## SnCu2Ag (Pmn2_1, #31), (100) surface, 4.4 Å thick layer
PBEsol results
mean density of states in a window of roughly ±0.2 eV centred on EF: 0.400 states/eV per atom

## SnCa2Ge (Amm2, #38)
optB88-vdW results
mean density of states in a window of roughly ±0.2 eV centred on EF: 0.430 states/eV per atom
Fermi velocity averaged over the Fermi surface: 4.407 10⁵ m/s

## W (Im-3m)
PBE results
mean density of states in a window of roughly ±0.2 eV centred on EF: 0.451 states/eV per atom
Fermi velocity averaged over the Fermi surface: 8.199 10⁵ m/s

## Mo2W3 (C2/m, #12), (110) surface, 8.4 Å thick layer
PBE results
mean density of states in a window of roughly ±0.2 eV centred on EF: 0.736 states/eV per atom

## WTa4C5 (Immm, #71)
PBEsol results
mean density of states in a window of roughly ±0.2 eV centred on EF: 0.367 states/eV per atom

## 1T-PtSSe, free-standing 2D crystal, 4-layer stack
rev-vdW-DF2 results
remark: doubtful
mean density of states in a window of roughly ±0.2 eV centred on EF: 0.144 states/eV per atom

## AgMo4 (Fmmm, #69), (010) surface, 8.8 Å thick layer
PBE results
mean density of states in a window of roughly ±0.2 eV centred on EF: 0.895 states/eV per atom

## C54 TiSi2 (Fddd), (001) surface, 6.4 Å film
LDA results
mean density of states in a window of roughly ±0.2 eV centred on EF: 0.861 states/eV per atom

## W4Ti (R-3m, #166), (0001) surface, 13.8 Å thick layer
WC results
mean density of states in a window of roughly ±0.2 eV centred on EF: 0.683 states/eV per atom

## CSi2 (Imm2, #44)
BLYP results
mean density of states in a window of roughly ±0.2 eV centred on EF: 0.140 states/eV per atom

## Ti2SiGe, slab cut parallel to the (010) plane, approximately 7 Å thick, indexed in the ordered unit cell, with Pt on the outermost Ge sites
PBEsol results
remark: doubtful
mean density of states in a window of roughly ±0.2 eV centred on EF: 0.913 states/eV per atom

## NbMn (R-3m), (10-10) surface, 5.2 Å film
LDA results
remark: doubtful
mean density of states in a window of roughly ±0.2 eV centred on EF: 1.264 states/eV per atom